First-principles data

## V₇Ir (I4/mmm, #139)
r2SCAN meta-GGA results
D(E) averaged from about 0.4 eV below to about 0.4 eV above EF: 0.961 states/eV per atom

## K₂TlVSe₄(100) surface (I4̄2m, #121), 7.8 Å film
HSE06 hybrid DFT results
calculated min. direct gap: 2.405 eV

## YAgOSe (R-3m), (11-20) surface, 7.9 Å film
DFT-LDA results
ionization potential: 5.3 eV

## Pt₂PdGe₄(112̄0) surface (R3̄m, #166), 4.0 Å film
DFT (PBEsol) results
work function: 4.6 eV